Calculated properties

crystal; symmetry; system; method; remark; result
Ni2Si; Pnma; P interstitial, kick-out configuration with P on the Si site, in equilibrium with 1 bar PH3 and 1 bar H2, provided no compound precipitates; RPBE on rescaled r²SCAN geometries; "not checked against measurements; the lowest interstitial has a host atom off its site, which may take a high barrier to reach; in the undisturbed crystal it would dissolve less, bind to vacancies more strongly and perhaps move faster"; "log10 of the equilibrium concentration of dissolved P in atoms per host atom at 100 °C -42.8; log10 of the equilibrium concentration of dissolved P in atoms per host atom at 400 °C -23.7; log10 of the equilibrium concentration of dissolved P in atoms per host atom at 800 °C -14.7"
gaseous GaBr3(py); -; name: tribromo(pyridine)gallium; G0W0@ωB97X-D3(BJ)//ωB97X-D3(BJ); not checked against measurements; "binding energy of occupied level 14 counted down from the HOMO, degenerate levels counted once 17.7 eV; binding energy of occupied level 15 counted down from the HOMO, degenerate levels counted once 19.3 eV; binding energy of occupied level 16 counted down from the HOMO, degenerate levels counted once 22.0 eV; binding energy of occupied level 17 counted down from the HOMO, degenerate levels counted once 23.1 eV; binding energy of occupied level 18 counted down from the HOMO, degenerate levels counted once 23.6 eV; binding energy of occupied level 19 counted down from the HOMO, degenerate levels counted once 25.8 eV"